- gaseous PhCHO⁺, doublet, cation of: benzaldehyde: ωB97X-D3(BJ) highest spin population of a single CH unit from Hirshfeld analysis 0.35, Hirshfeld ρ_spin(C not bonded to H) 0.14